Simulation summary

Crystal	Symmetry	Case	Method	Result
KCu4P2	R-3m	-	a learned potential, at 300 K with vibrations, on a structure that the potential relaxed and DFT didn't	volume at 300 K with vibrations by a learned potential 16.81 Å³ per atom
strontium lead sulfide Sr3PbS4	No. 139	-	r2SCAN	holes' distance to the next band at their edge 0.16 eV; electrons' least distance to the next band, among the states near their edge 0.00 eV; holes' least distance to the next band, among the states near their edge 0.15 eV; distance from the electrons' edge to the other spin's 0.00 eV; distance from the holes' edge to the other spin's 0.00 eV; mean mass of the heavier carrier 0.30 mₑ
marcasite FeTe2	Pnnm	element: Te	r2SCAN+rVV10, harmonic	root-mean-square displacement of Te along one axis at 298 K by r2SCAN with dispersion forces 0.062 Å
La-Mg-Zn compound La2Mg3Zn	No. 194	-	r2SCAN	volume 26.0 Å³ per atom
iron cobalt boride Fe3Co2B4	No. 71	-	a learned potential, Reuss's bound at 300 K, on a structure that the potential relaxed and DFT didn't	Reuss bulk modulus at 300 K by a learned potential 199.9 GPa
BSeZr2	No. 194	-	r2SCAN	volume 17.6 Å³ per atom
BrCl5Lu2O	No. 8	-	r2SCAN+D4	net moment 0.00 μB per atom
K-Al-Sn compound KAlSn	No. 129	-	phonons alone in PBEsol, at 300 K	mean free path of electrons at 300 K 8.9 nm
bismuth telluroiodide (BiTeI)	No. 156	temperature: 600, bands: hse06, doping: 20	Boltzmann transport with scattering in proportion to the density of states (r2SCAN's bands fitted to HSE06's, with spin-orbit coupling)	Seebeck coefficient with 10²⁰ electrons per cm³ at 600 K, with scattering in proportion to the density of states -31 μV/K; Seebeck coefficient with 10²⁰ holes per cm³ at 600 K, with scattering in proportion to the density of states 67 μV/K
Cs3O6Sb2Y	No. 164	-	r2SCAN+rVV10	energy of formation -2.19 eV per atom
B2 TcV	-	-	r2SCAN	calculated band gap 0.00 eV
barium lead fluoride BaPb2F6	No. 139	-	r2SCAN+rVV10	volume 17.8 Å³ per atom
Cl2In4Se	No. 9	-	r2SCAN+rVV10	density 5.26 g/cm³; cohesive energy 2.95 eV/atom
barium monogermanide (BaGe)	No. 63	-	r2SCAN	mean absorption of a small sphere in water from 700 to 1350 nm 5.0 μm² per μm³; mean absorption of a small sphere in water from 400 to 700 nm 11.3 μm² per μm³
TlSnTeBr	R3m	-	HSE06	calculated least direct gap 0.94 eV
TlAuTe2	P4/mbm	-	r2SCAN with spin-orbit coupling	band gap by r2SCAN with spin-orbit coupling 0.00 eV